{"compound": "Ti2SnO6", "space_group": "I41/amd", "method": "r2SCAN+rVV10", "volume per atom [Å3/atom]": 12}
{"compound": "monoclinic Mg3HfSn4I18", "space_group": "C2, monoclinic", "method": "HSE06", "volume per atom [Å3/atom]": 45}
{"compound": "tetragonal HfZrRu4Si2", "space_group": "P4/mmm, tetragonal", "method": "r2SCAN", "volume per atom [Å3/atom]": 15}
{"compound": "WTc3C2", "space_group": "P63/mmc", "method": "r2SCAN", "volume per atom [Å3/atom]": 12}
{"compound": "HfV15B16", "space_group": "Pmm2", "method": "r2SCAN", "volume per atom [Å3/atom]": 9}
{"compound": "Hf2Pd12Cu2I3", "space_group": "P-4m2", "method": "r2SCAN+rVV10", "volume per atom [Å3/atom]": 19}
{"compound": "monoclinic Ac2Mo3O12", "space_group": "C2/c, monoclinic", "method": "r2SCAN", "volume per atom [Å3/atom]": 16}
{"compound": "tetragonal Mg4Cd4Zn7GeSe16", "space_group": "I-4, tetragonal", "method": "r2SCAN", "volume per atom [Å3/atom]": 26}